Task: estimate the GGA-PBEsol result for CsCuCl2Br [Cmcm].
Answer: formation energy -1.1 eV per atom